{"compound": "Bi12SnO20", "space_group": "I23", "system": "P substituting for O (3-fold site), 1 in 20", "method": "r2SCAN meta-GGA", "lattice parameter a [Å]": 10.42, "mean distance between the dopant and its 3 nearest neighbours [Å]": 2.726, "ΔV_atom/V_atom [%]": 4.294}
{"compound": "RhIn2", "space_group": "I4/mcm", "system": "(101) surface, 4.3 Å film", "method": "r2SCAN meta-GGA", "remark": "doubtful: the cells may differ in a second way, such as a distortion that only some of them made, so their differences needn't come from the stated change", "DOS within ~0.2 eV of E_F [states/eV per atom]": 0.444}
{"compound": "Ag4CaP2", "space_group": "#65", "method": "MACE-MPA-0 (machine-learned potential)", "bulk modulus K [GPa]": 75}
{"compound": "Pd8GaGe2", "space_group": "Immm", "system": "(001) surface, 17.4 Å film", "method": "r2SCAN meta-GGA", "surface energy per unit area [J m-2]": 1.41}
{"compound": "FeOs3In12", "space_group": "Amm2", "method": "WC", "remark": "doubtful: it includes the strain energy of another functional's geometry", "mixing energy relative to OsIn3 and FeIn3 in the P42/mnm structure [meV per atom]": 2.882}
{"compound": "Zn2Ni3Mn", "space_group": "#164", "method": "GGA-PBEsol", "elastic stiffness constant C44 [GPa]": 34.80, "highest spin magnetic moment among all atomic sites [Bohr magnetons]": 3.262}
{"compound": "Zr2TiMoC4", "space_group": "R3m", "system": "neutral Mo-on-Ti antisite, 32-atom cell", "method": "r2SCAN meta-GGA", "mean outward NN displacement Δr around the defect [Å]": 0.011, "maximum host-atom displacement [Å]": 0.161}
{"compound": "TaSi2", "space_group": "#151", "system": "rhenium incorporated on the silicon sublattice (Re(Si)), 1 of 18 replaced", "method": "HSE06 hybrid DFT", "DOS within ~0.4 eV of E_F [states/eV per atom]": 0.283}
{"compound": "RbSbO2", "space_group": "#15", "system": "(001) facet, film thickness 4.7 Å", "method": "r²SCAN+D3(BJ)-ATM", "EA [eV]": 1.81}
{"compound": "GaPt8", "space_group": "#139", "method": "GGA-PBEsol", "DOS within ~0.2 eV of E_F [states/eV per atom]": 0.955, "G_Hill [GPa]": 70.82, "polycrystalline Young's modulus (Hill) [GPa]": 195.5, "elastic stiffness constant C11 [GPa]": 395.8, "elastic stiffness constant C12 [GPa]": 184.5, "elastic stiffness constant C13 [GPa]": 237.8}
{"compound": "Cu3NiCo", "space_group": "#160", "system": "(11-20) facet, film thickness 3.7 Å", "method": "AM05", "remark": "doubtful: it includes the strain energy of another functional's geometry", "surface energy per unit area [J m-2]": 2.60}
{"compound": "ZnCdMg2Te4", "space_group": "#121", "method": "HSE06 hybrid DFT", "theoretical largest E_g near the Fermi energy [eV]": 2.432, "theoretical ε(lowest unoccupied) − ε(highest occupied) [eV]": 2.432}
{"compound": "ScY4As5", "space_group": "#87", "system": "(100) facet, film thickness 9.0 Å", "method": "PET-OMat-S (machine-learned potential)", "surface energy per unit area [J m-2]": 0.91}
{"compound": "4H-Ag", "space_group": "#194", "system": "(10-11) facet, film thickness 6.6 Å", "method": "r2SCAN meta-GGA", "mean NN distance [Å]": 2.845, "geometric slab thickness excluding atomic radii [Å]": 5.033, "shortest interatomic distance [Å]": 2.836}
{"compound": "Fe3Sn2Ge", "space_group": "P6/mmm", "method": "SCAN+rVV10", "remark": "not the ground state", "DOS within ~0.4 eV of E_F [states/eV per atom]": 0.541, "spin polarisation in the vicinity of the Fermi level [%]": -7.89, "highest spin magnetic moment among all atomic sites [Bohr magnetons]": 2.510}
{"compound": "AlSc2Y", "space_group": "#99", "system": "indium incorporated on the aluminum sublattice (In(Al)), 1 of 8 replaced", "method": "HSE03", "DOS within ~0.4 eV of E_F [states/eV per atom]": 1.009}
{"compound": "Li4Cs2AsSb", "space_group": "#25", "system": "neutral interstitial oxygen (O(i)), 32-atom cell, chemical potentials of the pure elements", "method": "HSE06 hybrid DFT", "remark": "doubtful: it includes the strain energy of another functional's geometry", "E_f [eV]": -2.18}
{"compound": "SnSeTe", "space_group": "#62", "system": "(001) facet, film thickness 8.8 Å", "method": "PBEsol+D3", "electron work function [eV]": 4.67}
{"compound": "K2Ni3Se4", "space_group": "Fddd", "system": "(010) surface, 7.8 Å film", "method": "HISS", "remark": "doubtful: it includes the strain energy of another functional's geometry", "surface energy per unit area [J m-2]": 1.05}
{"compound": "CaH2PbO2Br2", "space_group": "#8", "system": "fluorine incorporated on the oxygen sublattice (F(O)) (3-fold site), 1 of 8 replaced", "method": "r2SCAN meta-GGA", "lattice parameter a [Å]": 12.05, "unit-cell parameter b [Å]": 3.937, "length of lattice vector c [Å]": 7.282, "average distance from the impurity site to its closest neighbour [Å]": 1.000, "ΔV_atom/V_atom [%]": 2.874}
{"compound": "CdZnMg2S3Se", "space_group": "#123", "method": "HSEsol", "DOS within ~0.4 eV of E_F [states/eV per atom]": 0.029}
{"compound": "cubic Mg2Si", "system": "neutral vacancy on the silicon sublattice (V(Si)), 48-atom host supercell", "method": "WC", "net spin magnetization integrated over the cell [Bohr magnetons]": 0.000, "highest spin magnetic moment among all atomic sites [Bohr magnetons]": 0.000}
{"compound": "InGa4AlP6", "space_group": "C2", "system": "Cd substituting for In, 1 in 4", "method": "HSE06 hybrid DFT", "remark": "doubtful", "substitution energy [eV]": 1.54}
{"compound": "PdCoGe4", "space_group": "#166", "method": "r²SCAN-L", "DOS within ~0.4 eV of E_F [states/eV per atom]": 0.385}
{"compound": "Ru4IrNiAl6", "space_group": "P4mm", "system": "neutral Ru vacancy (site 4 of 4), 48-atom cell, from the pure elements", "method": "MACE-MPA-0 (machine-learned potential)", "E_f [eV]": 1.34}
{"compound": "TiVAl2", "space_group": "P4/mmm", "method": "SevenNet-l3i5 (machine-learned potential)", "average volume per atom [Å^3/atom]": 15.2}
{"compound": "Ca2BaP2", "space_group": "#164", "method": "GGA-PBEsol", "remark": "doubtful: it relaxed to a cell whose proportions differ from the given one's by over 8%", "bulk modulus K [GPa]": 43}
{"compound": "α-Pt2Si", "system": "rhenium incorporated on the silicon sublattice (Re(Si)), 1 of 8 replaced", "method": "r2SCAN meta-GGA", "substitution energy [eV]": 4.36}
{"compound": "Pb6S2TeSe3", "space_group": "#8", "method": "vdW-DF-cx", "remark": "doubtful", "effective mass of electrons [mₑ]": 0.11}
{"compound": "Mo3NbTa2", "space_group": "#123", "method": "GGA-PBEsol", "formation energy [eV/atom]": -0.17}
{"compound": "16H polytype of CdI2", "space_group": "P63mc", "system": "sheet, 1 layer", "method": "HSE06+D3", "cleavage energy E_cl [J m-2]": 0.13}
{"compound": "ScAlN2", "space_group": "P2/m", "system": "Zn substituting for Al (site 1 of 3), 1 in 8", "method": "mBEEF", "theoretical largest E_g near the Fermi energy [eV]": 1.466, "theoretical ε(lowest unoccupied) − ε(highest occupied) [eV]": 0.000}